bond scission of adsorbed SiClCH₃ that gives CH₃* and SiCl* on the Si-terminated (111) surface of NiSi₂ by rev-vdW-DF2 (remark: not checked against measurements) → surface reaction energy ΔE, each adsorbate in its own cell -0.17 eV
otherwise H-covered Si(001)-2×1, reaction Ga(C2H5)2* → GaH(C2H5)* + C2H4(g) (β-hydride elimination; the group's β H atom goes to the Ga atom that bore the alkyl) at the two atoms of one dimer (Si-Ga(C2H5)2 and Si-H), 2.36 nm² cell by RPBE//r2SCAN+rVV10 (remark: not checked against measurements) → energy of the separated products relative to the initial state 0.84 eV
the reaction ZnI* + H* → Zn* + HI* on Mo(110) by optB88-vdW//rev-vdW-DF2 (remark: this method puts whole depositions too far uphill; a bond is so stretched that an adsorbate may be little more than its pieces) → surface reaction energy ΔE, each adsorbate in its own cell 2.18 eV
the reaction NO* → N* + O* on Si-terminated C49-TiSi2(021) (axes a < c < b) by RPBE//rev-vdW-DF2 (remark: not checked against measurements; the surface itself rearranges) → surface reaction energy ΔE, each adsorbate in its own cell -3.30 eV
reaction RuO(Cp)* → Ru(Cp)* + O* on Ru(0001) by rev-vdW-DF2 (remark: this method puts whole depositions too far uphill) → surface reaction energy ΔE, each adsorbate in its own cell -0.66 eV
Ta(CH₃O)₂N(ads) → Ta(CH₃O)N(ads) + CH₃O(ads) on ε-TaN(10-11) (N termination) by rev-vdW-DF2 (remark: this method puts whole depositions too far uphill) → surface reaction energy ΔE, each adsorbate in its own cell 0.14 eV
dissociation of adsorbed SiHCl₃ into adsorbed SiCl₃ and H on Mo/Si-terminated tetragonal MoSi₂(110) by r2SCAN+rVV10//rev-vdW-DF2 (remark: not checked against measurements) → surface reaction energy ΔE, each adsorbate in its own cell 0.17 eV
the reaction Rh(CH2CHCH2)3* → Rh(CH2CHCH2)2* + CH2CHCH2* on Al/Rh-terminated RhAl(110) by RPBE//rev-vdW-DF2 (remark: this method puts whole depositions too far uphill) → surface reaction energy ΔE, each adsorbate in its own cell -1.52 eV
amorphous SiO2 with 4.1 OH per nm², reaction O-H* + O-SiH2(NHtBu)* → (O)2SiH2* + tBuNH2 (later ligand exchange; following O-H* + SiH2(NHtBu)2 → O-SiH2(NHtBu)* + tBuNH2; the grafted Si is bonded to one O of the surface), 1.45 nm² cell by ωB97M-V//r2SCAN+rVV10 (remark: not checked against measurements; one patch of a glass that a learned potential made) → ΔE_rxn (separated products, best site found) 0.28 eV
dissociation Al(C₂H₅)₂(acac)* → Al(C₂H₅)₂* + acac* on the Al/Ni-terminated NiAl(110) surface, acac: acetylacetonate by r2SCAN+rVV10//rev-vdW-DF2 (remark: this method puts whole depositions too far uphill) → surface reaction energy ΔE, each adsorbate in its own cell 0.59 eV
CH₃CH* → CH₃C* + H* on W(110) by RPBE//rev-vdW-DF2 (remark: not checked against measurements) → surface reaction energy ΔE, each adsorbate in its own cell -1.07 eV
bare TiN(100), reaction Si(nPr)(OMe)3 → Si(nPr)(OMe)2* + OMe* (Si(nPr)(OMe)3 = trimethoxy(propyl)silane), 1.16 nm² cell by rev-vdW-DF2//r2SCAN+rVV10 (remark: not checked against measurements) → final-state energy with products adsorbed, relative to reactants at infinite separation -1.61 eV
amorphous TiO₂ surface with an OH density of 4.1 nm⁻², reaction O-H* + Hf(NMe2)4 → O-Hf(NMe2)3* + HNMe2 (Hf(NMe2)4 = tetrakis(dimethylamido)hafnium) at a full inhibitor layer of aniline (bound by aniline + OH* → C6H6N* + H2O; 2.7 per nm²), less one molecule per cell,, cell footprint 1.46 nm² by rev-vdW-DF2//r2SCAN+rVV10 (remark: not checked against measurements; one patch of a glass that a learned potential made; the separated products may be too high) → reaction energy between isolated reactants and isolated products -1.72 eV
bare WC(0001), ending in W, reaction Ru(EtCp)2 → C14H17Ru* + H* (by C-H scission; Ru(EtCp)2 = bis(ethylcyclopentadienyl)ruthenium) at a full inhibitor layer of aniline (bound by aniline → C6H6N* + ½ H2; 3.4 per nm²), 0.88 nm² cell by optB88-vdW//r2SCAN+rVV10 (remark: not checked against measurements; other bonds change too) → final-state energy with products adsorbed, relative to reactants at infinite separation -0.12 eV
loss of one N atom from adsorbed CCN to the surface, forming C2* and N*, on Si-terminated CoSi₂(111) by rev-vdW-DF2 (remark: not checked against measurements; the surface itself rearranges) → surface reaction energy ΔE, each adsorbate in its own cell 0.78 eV
the reaction Al(CH3CH(CH2)CH3)3I* + TiI3* → Al(CH3CH(CH2)CH3)2I* + Ti(CH3CH(CH2)CH3)I3* on Al-terminated γ-TiAl(110) by optB88-vdW//rev-vdW-DF2 (remark: this method puts whole depositions too far uphill) → surface reaction energy ΔE, each adsorbate in its own cell -0.18 eV
SrTiO₃ with an amorphous structure, reaction Sr-O + H2O → Sr-OH + H-O of one molecule with one Sr-O bond, at one typical 2.59 Å bond of the attacked SrO7 unit, leaving-group O attached to 1 Ti and 3 Sr, its other bonds at 106°, 110° and 118° to this one by PBE0-D3(BJ) on r2SCAN+rVV10 geometries (remark: the same calculation in r2SCAN+rVV10 missed its lab check on reaction energies; a learned potential made the glass; other bonds change too; the search is unsure in glasses with a metal; the attacked bond doesn't fully break) → energy of reaction from the separated gas molecule and glass, negative when energetically favored 0.06 eV
elementary step CH₃NC(CH₃)NC* + O* → CH₂NC(CH₃)NC* + OH* on Rh(111) by r2SCAN+rVV10//rev-vdW-DF2 (remark: not checked against measurements; the slab's lower magnetic state isn't used) → surface reaction energy ΔE, each adsorbate in its own cell 0.00 eV
Al₂O₃ with an amorphous structure, reaction Al-O + HBr → Al-Br + H-O of one molecule with one Al-O bond, single reaction site picked for a low TS: breaking bond 1.88 Å, first shell of attacked Al 5 O, first shell of leaving O 3 Al, angles to the bond at leaving atom 94° and 131° by r2SCAN+rVV10 (remark: this method missed its lab check on reaction energies; a learned potential made the glass; other bonds change too; the search is unsure in glasses with a metal; the molecule falls apart with no barrier; the attacked bond doesn't fully break) → energy of reaction from the separated gas molecule and glass, negative when energetically favored -0.08 eV
dissociation HfH* → Hf* + H* on Hf/N-terminated HfN(100) by optB88-vdW//rev-vdW-DF2 (remark: this method puts whole depositions too far uphill; the program warned about an electronic state) → surface reaction energy ΔE, each adsorbate in its own cell 0.62 eV
COOH* ⟶ CO* + OH* dissociation on the mixed Ru/Si-terminated (110) facet of RuSi (CsCl type) by optB88-vdW//rev-vdW-DF2 (remark: not checked against measurements) → surface reaction energy ΔE, each adsorbate in its own cell -1.04 eV
C2 dissociation (C2* → 2 C*) on the mixed Al/Sc termination of Al₃Sc(111) by optB88-vdW//rev-vdW-DF2 (remark: not checked against measurements; the surface itself rearranges; an adsorbed atom has sunk below the surface) → surface reaction energy ΔE, each adsorbate in its own cell -0.56 eV
CH₃C(CH)(CH₃)NH₂* → CH₃C(C)(CH₃)NH₂* + H* on Ir(111) by rev-vdW-DF2 (remark: not checked against measurements) → surface reaction energy ΔE, each adsorbate in its own cell -0.16 eV
reaction CH₂C* → CH₂* + C* on the Si-terminated tetragonal WSi₂(112) surface by RPBE//rev-vdW-DF2 (remark: not checked against measurements; the surface itself rearranges) → surface reaction energy ΔE, each adsorbate in its own cell 0.59 eV
SiCl₃I* ⟶ SiCl₂I* + Cl* at the Si-terminated (011) facet of IrSi (lattice constants b < a < c) by optB88-vdW//rev-vdW-DF2 (remark: not checked against measurements) → surface reaction energy ΔE, each adsorbate in its own cell -1.70 eV
pristine Cu(111), reaction RuO4 → RuO3* + O* at a full inhibitor layer of 1-hexyne (bound by BuCCH → C6H9* + ½ H2; 6.1 per nm²), cell footprint 1.48 nm² by rev-vdW-DF2//r2SCAN+rVV10 (remark: not checked against measurements; the inhibitors move aside, over an unknown barrier) → final-state energy with products adsorbed, relative to reactants at infinite separation -1.11 eV
bare Co(0001) surface, reaction MoCl3* → MoCl2* + Cl* (further dissociation; following MoCl5 → MoCl4* + Cl* and then MoCl4* → MoCl3* + Cl*; the grafted Mo is bonded to five Co of the surface), cell cross-section 0.84 nm² parallel to the surface by rev-vdW-DF2//r2SCAN+rVV10 (remark: not checked against measurements; the initial surface has a lower form; the reference surface isn't in its lowest form) → energy of reaction -0.02 eV, best-site reaction energy to the product, among the sites sampled -0.39 eV
H-passivated AlN(0001), except at the reaction site, reaction H2(g) + Cl* → H* + HCl(g) (exchange with a surface group; the molecule's H atom bonds to the surface group's Cl atom, and the rest of the molecule stays on the surface) at a surface Al atom, θ_H = 0.75 ML, neighbouring Al site occupied by H, cell area 1.00 nm² by r2SCAN+rVV10 (remark: not checked against measurements) → energy of the separated products relative to the separated reactants 1.64 eV
bond scission of adsorbed AlH(CH₃) that gives AlH* and CH₃* on the Al-terminated (110) surface of Al₃Ta by RPBE//rev-vdW-DF2 (remark: this method puts whole depositions too far uphill) → surface reaction energy ΔE, each adsorbate in its own cell 0.72 eV
loss of one F atom from adsorbed SiFCH₃ to the surface, forming SiCH₃* and F*, on Si-terminated NbSi₂(10-12) by rev-vdW-DF2 (remark: not checked against measurements) → surface reaction energy ΔE, each adsorbate in its own cell -0.42 eV
the reaction NH3* → NH2* + H* on Si-terminated MnP-type RhSi(011) (axes b < a < c) by RPBE//rev-vdW-DF2 (remark: not checked against measurements) → surface reaction energy ΔE, each adsorbate in its own cell -0.06 eV
Cu₂O(100) with 5.6 bridging OH/nm² (model of native copper oxide), reaction Hf(NMe2)4 → Hf(NMe2)3* + NMe2* (Hf(NMe2)4 = tetrakis(dimethylamido)hafnium) at a full inhibitor layer of 3-hexyne (bound by hexyne + H* → C6H11*; 2.8 per nm²), cell footprint 1.43 nm² by optB88-vdW//r2SCAN+rVV10 (remark: not checked against measurements; a product has no bond to the surface, and might desorb; a surface atom is drawn up, over an unknown barrier) → final-state energy with products adsorbed, relative to reactants at infinite separation 0.43 eV